First-principles data

- PtSnO4 (P2/c): HSE aa component of the lattice thermal conductivity tensor at 300 K (phonon Boltzmann equation, DFT-HSE06) 32.63 W m-1 K-1, bb component of the lattice thermal conductivity tensor at 300 K (BTE with HSE06 force constants) 37.06 W m-1 K-1, κL along c at 300 K (HSE06, phonon BTE) 50.27 W m-1 K-1, phonon mean free path at which the normalized cumulative κL reaches 0.5 (BTE with HSE06, T = 300 K) 150.5 nm, HSE06-BTE average κ_lat at 300 K with no isotope scattering 40.97 W m-1 K-1, four-phonon scattering fraction for heat-carrying phonons at 300 K (BTE, HSE06) 2.1 %